First-principles data

LiAlS2O8 (No. 12) / hybrid DFT (HSE06) / computed bandgap energy: 7.9 eV
open-framework silicon (Si24) (No. 63), +1.12% shear strain between [010] and [001] / GFN1-xTB (tight binding) / computed bandgap energy: 0.5 eV [measured: unstrained Si (open-framework Si24, Cmcm): band gap = 1.3 eV (quasidirect)]
PdZn5 (P-62m) / DFT (r2SCAN) / computed bandgap energy: 0.0 eV
KInO2 (No. 194) / AM05 / computed bandgap energy: 2.3 eV
ordered TiS0.5Se0.5Te (No. 156) / OFR2 / computed bandgap energy: 0.0 eV
HfTaNbC3 (No. 156), -1.2% biaxial strain in the (11-20) plane / HSEsol+SOC / computed bandgap energy: 0.0 eV
RbKAuBi (P21/m) / DD-RSH-CAM / computed bandgap energy: 1.6 eV
Ba2PtAgN (P4/mmm) / DFT (r2SCAN) / computed bandgap energy: 0.0 eV